DFT results

Y6C2N in C2/m was studied in LDA, where its density ρ equals 5.04 g/cm³, its E_hull (compound itself excluded from the hull) equals 9 meV per atom and its DOS(EF) equals 1.17 per eV per atom. Within r2SCAN, MnPt6Sb in P4/mmm is found to have a density ρ of 17.71 g/cm³, an E_hull (compound itself excluded from the hull) of 36 meV per atom, a cohesive energy of 5.34 eV/atom and a DOS(EF) of 0.48 per eV per atom. K30NaCuF32 in Pm-3m (no spin) was studied in PBE0, where its density ρ equals 2.57 g/cm³. Within r2SCAN, intermetallic Re₇Fe₃ in P2₁ is found to have a density ρ of 17.78 g/cm³, an E_hull (compound itself excluded from the hull) of 79 meV per atom, a cohesive energy of 6.60 eV/atom and a DOS(EF) of 0.79 per eV per atom. rocksalt magnesium selenide was studied in r2SCAN, where its density ρ equals 4.18 g/cm³, its E_hull (compound itself excluded from the hull) equals 11 meV per atom and its cohesive energy equals 3.58 eV/atom. As measured, it has a density of 4.21 g/cm³ (rock salt). As measured, MgSe (phase not stated) has a cohesive energy of 662 kJ/mol (heats of formation). Within r2SCAN, the zinc beryllium selenide Zn₃BeSe₄ in I4̄2m is found to have a density ρ of 5.10 g/cm³ and a cohesive energy of 3.15 eV/atom. Within r2SCAN, half-Heusler MnPtSb is found to have a density ρ of 10.28 g/cm³, an E_hull (compound itself excluded from the hull) of -41 meV per atom, a cohesive energy of 4.41 eV/atom and a DOS(EF) of 0.30 per eV per atom. When it is measured, the density is 10.38 g/cm³ (C1b, slowly cooled from 850 C, ordered). Within r2SCAN+rVV10, Cu2HgO4 in P-1 is found to have a density ρ of 7.31 g/cm³, an E_hull (compound itself excluded from the hull) of 103 meV per atom and a cohesive energy of 3.43 eV/atom. Within r2SCAN+rVV10, gallium antimonide is found to have a density ρ of 5.59 g/cm³, an E_hull (compound itself excluded from the hull) of -206 meV per atom and a cohesive energy of 3.12 eV/atom. Experiment gives it a density of 5.614 g/cm³ (zincblende) and a cohesive energy of 139 kcal/mol (four-coordinate structure). Within r2SCAN, K3VO4 in I-42m is found to have a density ρ of 2.40 g/cm³, an E_hull (compound itself excluded from the hull) of 71 meV per atom and a cohesive energy of 4.62 eV/atom. Ge3 Se2 Te1 in P3̄m1 was studied in r2SCAN+rVV10, where its density ρ equals 5.52 g/cm³, its E_hull (compound itself excluded from the hull) equals 20 meV per atom, its cohesive energy equals 3.51 eV/atom and its DOS(EF) equals 0.08 per eV per atom. the cesium iron arsenide CsFeAs in P4/nmm was studied in r2SCAN+rVV10, where its density ρ equals 4.29 g/cm³, its E_hull (compound itself excluded from the hull) equals 66 meV per atom, its cohesive energy equals 3.28 eV/atom and its DOS(EF) equals 0.42 per eV per atom. intermetallic Ca₂AuZn in Amm2 was studied in r2SCAN, where its density ρ equals 5.56 g/cm³, its E_hull (compound itself excluded from the hull) equals 22 meV per atom, its cohesive energy equals 2.83 eV/atom and its DOS(EF) equals 0.63 per eV per atom. the palladium bismuth selenide Pd₂Bi₃Se in P3̄m1 was studied in r2SCAN+rVV10, where its density ρ equals 10.23 g/cm³, its E_hull (compound itself excluded from the hull) equals 99 meV per atom, its cohesive energy equals 3.44 eV/atom and its DOS(EF) equals 0.41 per eV per atom. Within r2SCAN+rVV10, B4 C16 N16 Rh1 Zn1 in C2/m is found to have a density ρ of 1.85 g/cm³, an E_hull (compound itself excluded from the hull) of 589 meV per atom and a cohesive energy of 5.87 eV/atom. ordered Mg₀.₂Hg₀.₄Cd₀.₄Se in I4̄m2 was studied in r2SCAN+rVV10, where its density ρ equals 6.17 g/cm³, its E_hull (compound itself excluded from the hull) equals 19 meV per atom and its cohesive energy equals 2.61 eV/atom. Within r2SCAN+U, Fe2 Hf1 Mo6 O24 Tl2 in P1̄ is found to have a density ρ of 4.73 g/cm³ and an E_hull (compound itself excluded from the hull) of 6 meV per atom. Within OFR2, B2 FeCo in Pm-3m is found to have a density ρ of 8.56 g/cm³ and a DOS(EF) of 0.63 per eV per atom. When FeCo (Pm-3m) is measured, the density is 8.2 g/cm³ (wairauite). Within r2SCAN, C16 O48 Ta1 Ti7 in P1̄ is found to have a density ρ of 2.87 g/cm³, an E_hull (compound itself excluded from the hull) of 57 meV per atom, a cohesive energy of 6.11 eV/atom and a DOS(EF) of 0.09 per eV per atom. Within r2SCANh, Cu11 Na1 O16 P4 in Cm is found to have a density ρ of 4.89 g/cm³ and an E_hull (compound itself excluded from the hull) of 102 meV per atom. Within r2SCAN, silver thioarsenate in P4̄3m is found to have a density ρ of 4.80 g/cm³, an E_hull (compound itself excluded from the hull) of 43 meV per atom, a cohesive energy of 3.02 eV/atom and a DOS(EF) of 0.07 per eV per atom. the rubidium uranium chloride RbUCl₆ in R3̄ was studied in r2SCAN+rVV10, where its density ρ equals 3.82 g/cm³, its E_hull (compound itself excluded from the hull) equals -74 meV per atom and its cohesive energy equals 3.99 eV/atom. ordered CdSn₀.₅Si₀.₅As₂ in I4̄ was studied in r2SCAN+rVV10, where its density ρ equals 5.41 g/cm³, its E_hull (compound itself excluded from the hull) equals 2 meV per atom and its cohesive energy equals 3.08 eV/atom. Within r2SCAN, intermetallic YV₆Sn₆ in P6/mmm is found to have a density ρ of 7.67 g/cm³, an E_hull (compound itself excluded from the hull) of 8 meV per atom, a cohesive energy of 4.24 eV/atom and a DOS(EF) of 0.31 per eV per atom. intermetallic Ca₃Au₃In in Pnma was studied in r2SCAN, where its density ρ equals 8.03 g/cm³, its E_hull (compound itself excluded from the hull) equals -6 meV per atom, its cohesive energy equals 3.52 eV/atom and its DOS(EF) equals 0.43 per eV per atom. Within r2SCAN, the titanium germanide Ti₂Ge in Pnma is found to have a density ρ of 5.66 g/cm³, an E_hull (compound itself excluded from the hull) of 37 meV per atom, a cohesive energy of 5.05 eV/atom and a DOS(EF) of 0.49 per eV per atom. the strontium palladium arsenide Sr₃PdAs₂ in Pnma was studied in r2SCAN+rVV10, where its density ρ equals 5.22 g/cm³, its E_hull (compound itself excluded from the hull) equals 6 meV per atom and its cohesive energy equals 3.92 eV/atom. the thallium lanthanum oxide Tl₃LaO₆ in P2₁/m was studied in r2SCAN, where its density ρ equals 9.78 g/cm³, its E_hull (compound itself excluded from the hull) equals 41 meV per atom and its cohesive energy equals 4.19 eV/atom. Within r2SCAN, the magnesium manganese oxide Mg₈Mn₃O₁₁ in R3̄m is found to have a density ρ of 4.16 g/cm³, an E_hull (compound itself excluded from the hull) of 24 meV per atom and a cohesive energy of 5.14 eV/atom. Mg15ZnC8 in F-43m was studied in r2SCANh, where its density ρ equals 2.79 g/cm³ and its E_hull (compound itself excluded from the hull) equals 193 meV per atom. Within r2SCAN, příbramite (CuSbSe2) in Pnma is found to have a density ρ of 5.92 g/cm³, an E_hull (compound itself excluded from the hull) of -11 meV per atom and a cohesive energy of 3.12 eV/atom. O12 P2 S1 Ta1 Y1 in Cc was studied in r2SCAN, where its density ρ equals 3.52 g/cm³, its E_hull (compound itself excluded from the hull) equals 36 meV per atom and its cohesive energy equals 5.88 eV/atom.